Calculated properties

scalar-relativistic ωB97M-V gives the isolated neutral F–Cs diatomic system (zero of energy at infinitely separated atoms, lowest electronic state obtained) (remark: not checked against measurements) a two-body interaction energy at 0.2 Å separation of 8862.7 eV, a two-body interaction energy at 0.25 Å separation of 5457.8 eV, a two-body interaction energy at 0.3 Å separation of 3614.8 eV, a two-body interaction energy at 0.35 Å separation of 2522.2 eV, a two-body interaction energy at 0.4 Å separation of 1801.1 eV and a two-body interaction energy at 0.45 Å separation of 1302.5 eV.
scalar-relativistic ωB97M-V gives an isolated pair of neutral H and B atoms (lowest electronic state found, relative to the separate atoms) (remark: not checked against measurements) a two-body interaction energy at 0.6 Å separation of 10.82 eV, a two-body interaction energy at 0.7 Å separation of 4.212 eV, a two-body interaction energy at 0.8 Å separation of 0.394 eV, a two-body interaction energy at 0.9 Å separation of -1.770 eV and a two-body interaction energy at 1 Å separation of -2.938 eV.
scalar-relativistic PBE0 gives an isolated pair of neutral Xe and La atoms (lowest electronic state found, relative to the separate atoms) (remark: not checked against measurements) a two-body interaction energy at 3.75 Å separation of 0.015 eV.
scalar-relativistic Hartree-Fock predicts that the isolated neutral S–Sr diatomic system (zero of energy at infinitely separated atoms, lowest electronic state obtained) (remark: not checked against measurements) has a two-body interaction energy at 1.1 Å separation of 85.62 eV, a two-body interaction energy at 1.2 Å separation of 57.61 eV, a two-body interaction energy at 1.3 Å separation of 39.24 eV, a two-body interaction energy at 1.4 Å separation of 26.96 eV, a two-body interaction energy at 1.5 Å separation of 18.65 eV and a two-body interaction energy at 1.6 Å separation of 12.88 eV.
scalar-relativistic r²SCAN gives the isolated neutral Ag–Bi diatomic system (zero of energy at infinitely separated atoms, lowest electronic state obtained) (remark: not checked against measurements) a two-body interaction energy at 0.9 Å separation of 525.2 eV, a two-body interaction energy at 1 Å separation of 334.8 eV and a two-body interaction energy at 1.1 Å separation of 217.8 eV.
scalar-relativistic LDA gives the isolated neutral Ga–Br diatomic system (zero of energy at infinitely separated atoms, lowest electronic state obtained) (remark: not checked against measurements) a two-body interaction energy at 0.25 Å separation of 10964.8 eV, a two-body interaction energy at 0.3 Å separation of 7146.1 eV, a two-body interaction energy at 0.35 Å separation of 4735.4 eV, a two-body interaction energy at 0.4 Å separation of 3291.0 eV, a two-body interaction energy at 0.45 Å separation of 2359.7 eV and a two-body interaction energy at 0.5 Å separation of 1715.4 eV.
scalar-relativistic ωB97M-V gives the isolated neutral Ti–Au diatomic system (zero of energy at infinitely separated atoms, lowest electronic state obtained) (remark: not checked against measurements) a two-body interaction energy at 2.2 Å separation of -1.490 eV.
scalar-relativistic MP2 predicts that an isolated pair of neutral Li and Ni atoms (lowest electronic state found, relative to the separate atoms) (remark: not checked against measurements; less sure, as one determinant describes the pair poorly; far from CCSD(T), as second order isn't enough) has a two-body interaction energy at 1.3 Å separation of 0.799 eV.
scalar-relativistic LDA gives the isolated neutral Ge–Zr diatomic system (zero of energy at infinitely separated atoms, lowest electronic state obtained) (remark: not checked against measurements) a two-body interaction energy at 1.3 Å separation of 38.97 eV, a two-body interaction energy at 1.4 Å separation of 24.38 eV, a two-body interaction energy at 1.5 Å separation of 14.73 eV, a two-body interaction energy at 1.6 Å separation of 8.270 eV, a two-body interaction energy at 1.8 Å separation of 0.728 eV and a two-body interaction energy at 2 Å separation of -2.522 eV.
scalar-relativistic ωB97M-V predicts that the isolated neutral Ca–Pb diatomic system (zero of energy at infinitely separated atoms, lowest electronic state obtained) (remark: not checked against measurements) has a two-body interaction energy at 0.7 Å separation of 753.4 eV, a two-body interaction energy at 0.8 Å separation of 459.7 eV and a two-body interaction energy at 0.9 Å separation of 293.3 eV.
scalar-relativistic ωB97M-V gives the isolated neutral Kr–Zr diatomic system (zero of energy at infinitely separated atoms, lowest electronic state obtained) (remark: not checked against measurements) a two-body interaction energy at 0.7 Å separation of 709.1 eV, a two-body interaction energy at 0.8 Å separation of 447.8 eV, a two-body interaction energy at 0.9 Å separation of 294.3 eV, a two-body interaction energy at 1 Å separation of 196.8 eV, a two-body interaction energy at 1.1 Å separation of 133.8 eV and a two-body interaction energy at 1.2 Å separation of 92.15 eV.
scalar-relativistic MP2 gives the isolated neutral Sr–Te diatomic system (zero of energy at infinitely separated atoms, lowest electronic state obtained) (remark: not checked against measurements) a two-body interaction energy at 2.6 Å separation of -2.344 eV.
scalar-relativistic ωB97M-V gives the isolated neutral Ni–Zn diatomic system (zero of energy at infinitely separated atoms, lowest electronic state obtained) (remark: not checked against measurements) a two-body interaction energy at 0.6 Å separation of 692.6 eV, a two-body interaction energy at 0.7 Å separation of 411.9 eV, a two-body interaction energy at 0.8 Å separation of 248.8 eV, a two-body interaction energy at 0.9 Å separation of 149.7 eV, a two-body interaction energy at 1 Å separation of 91.73 eV and a two-body interaction energy at 1.1 Å separation of 57.08 eV.
scalar-relativistic LDA predicts that an isolated pair of neutral Be and S atoms (lowest electronic state found, relative to the separate atoms) (remark: not checked against measurements) has a two-body interaction energy at 1.3 Å separation of 0.677 eV, a two-body interaction energy at 1.4 Å separation of -1.897 eV and a two-body interaction energy at 1.5 Å separation of -3.397 eV.
scalar-relativistic MP2 gives the isolated neutral B–Si diatomic system (zero of energy at infinitely separated atoms, lowest electronic state obtained) (remark: not checked against measurements) a two-body interaction energy at 0.07 Å separation of 9135.2 eV, a two-body interaction energy at 0.1 Å separation of 5436.4 eV, a two-body interaction energy at 0.125 Å separation of 3821.1 eV, a two-body interaction energy at 0.15 Å separation of 2823.1 eV, a two-body interaction energy at 0.2 Å separation of 1717.2 eV and a two-body interaction energy at 0.25 Å separation of 1147.5 eV.
scalar-relativistic Hartree-Fock gives an isolated neutral In–In atom pair (zero of energy at infinitely separated atoms, lowest electronic state obtained) (remark: not checked against measurements) a two-body interaction energy at 0.35 Å separation of 9079.3 eV, a two-body interaction energy at 0.4 Å separation of 6292.5 eV, a two-body interaction energy at 0.45 Å separation of 4569.5 eV, a two-body interaction energy at 0.5 Å separation of 3412.5 eV, a two-body interaction energy at 0.6 Å separation of 1949.6 eV and a two-body interaction energy at 0.7 Å separation of 1127.7 eV.
scalar-relativistic MP2 gives the isolated neutral Ag–Cd diatomic system (zero of energy at infinitely separated atoms, lowest electronic state obtained) (remark: not checked against measurements) a two-body interaction energy at 0.9 Å separation of 394.2 eV, a two-body interaction energy at 1 Å separation of 254.7 eV, a two-body interaction energy at 1.1 Å separation of 166.6 eV, a two-body interaction energy at 1.2 Å separation of 110.7 eV, a two-body interaction energy at 1.4 Å separation of 47.21 eV and a two-body interaction energy at 1.5 Å separation of 30.25 eV.
scalar-relativistic CCSD(T) gives the isolated neutral O–Hg diatomic system (zero of energy at infinitely separated atoms, lowest electronic state obtained) (remark: not checked against measurements) a two-body interaction energy at 1.8 Å separation of 0.130 eV and a two-body interaction energy at 2 Å separation of -0.016 eV.
scalar-relativistic MP2 gives the isolated neutral Ne–La diatomic system (zero of energy at infinitely separated atoms, lowest electronic state obtained) (remark: not checked against measurements) a two-body interaction energy at 2 Å separation of 2.210 eV, a two-body interaction energy at 2.2 Å separation of 1.153 eV, a two-body interaction energy at 2.4 Å separation of 0.648 eV, a two-body interaction energy at 2.6 Å separation of 0.428 eV, a two-body interaction energy at 2.8 Å separation of 0.321 eV and a two-body interaction energy at 3 Å separation of 0.259 eV.
scalar-relativistic CCSD(T) predicts that the isolated neutral Al–Pd diatomic system (zero of energy at infinitely separated atoms, lowest electronic state obtained) (remark: not checked against measurements) has a two-body interaction energy at 0.5 Å separation of 1133.5 eV, a two-body interaction energy at 0.6 Å separation of 645.6 eV, a two-body interaction energy at 0.7 Å separation of 390.8 eV, a two-body interaction energy at 0.8 Å separation of 245.4 eV, a two-body interaction energy at 0.9 Å separation of 155.7 eV and a two-body interaction energy at 1 Å separation of 97.25 eV.
scalar-relativistic ωB97M-V predicts that an isolated pair of neutral Sn and Bi atoms (lowest electronic state found, relative to the separate atoms) (remark: not checked against measurements) has a two-body interaction energy at 0.4 Å separation of 8969.4 eV, a two-body interaction energy at 0.45 Å separation of 6306.0 eV, a two-body interaction energy at 0.5 Å separation of 4592.1 eV, a two-body interaction energy at 0.6 Å separation of 2597.4 eV, a two-body interaction energy at 0.7 Å separation of 1515.2 eV and a two-body interaction energy at 0.8 Å separation of 919.0 eV.
scalar-relativistic Hartree-Fock gives the isolated neutral Cd–Lu diatomic system (zero of energy at infinitely separated atoms, lowest electronic state obtained) (remark: not checked against measurements) a two-body interaction energy at 2.6 Å separation of 0.882 eV and a two-body interaction energy at 2.8 Å separation of 0.350 eV.
scalar-relativistic r²SCAN predicts that an isolated pair of neutral S and Bi atoms (lowest electronic state found, relative to the separate atoms) (remark: not checked against measurements; lacks spin-orbit coupling, which matters here) has a two-body interaction energy at 1.6 Å separation of 11.59 eV, a two-body interaction energy at 1.8 Å separation of 2.161 eV, a two-body interaction energy at 2 Å separation of -1.828 eV and a two-body interaction energy at 2.2 Å separation of -3.137 eV.
scalar-relativistic Hartree-Fock predicts that the isolated neutral B–C diatomic system (zero of energy at infinitely separated atoms, lowest electronic state obtained) (remark: not checked against measurements) has a two-body interaction energy at 0.25 Å separation of 508.7 eV, a two-body interaction energy at 0.3 Å separation of 339.4 eV, a two-body interaction energy at 0.35 Å separation of 236.2 eV, a two-body interaction energy at 0.4 Å separation of 170.8 eV, a two-body interaction energy at 0.45 Å separation of 127.8 eV and a two-body interaction energy at 0.5 Å separation of 98.32 eV.